| Formula | Space group | Case | Functional | Remark | Result |
|---|---|---|---|---|---|
| fluorinated (001)-oriented m-HfO2 slab with 7.6 bridge-bonded F atoms per nm² | - | C atom (in C6H15O3Si; bonded to 2 H, O and C; one of 3 alike) of reacted Si(OEt)4 (split into C6H15O3Si (on Hf and O) and C2H5O (on Hf)), areal coverage of 0.95 per square nanometer | r²SCAN on r²SCAN+rVV10 geometries | one of several forms of this termination; the surface is metastable, as it has a lower form; other products may be lower | C Bader charge (ground state) 0.46 e; C Bader charge (core-hole state, incl. hole charge) -0.57 e; Bader electron gain ΔN of the adsorbate in response to core ionization (overestimates the transferred charge) 0.11; full span of initial-state C 1s XPS shifts within the set of like atoms (highest − lowest) 0.12 eV |
| alpha-Al2O3 | R-3c | Ca on Al's site next to F on O's site, in its lowest form at each charge | HSE | the supercell may bias an open shell's anisotropy; not checked against measurements | lowest principal elastic dipole moment at charge +1 and E_F = E_v (positive sign: defect expands the lattice) 15.7 eV; middle eigenvalue of the elastic dipole tensor, charge state +1, E_F at the valence band maximum (positive for lattice expansion) 21.0 eV; largest elastic dipole eigenvalue at charge +1, Fermi energy at the valence-band maximum (positive if the lattice expands) 27.8 eV |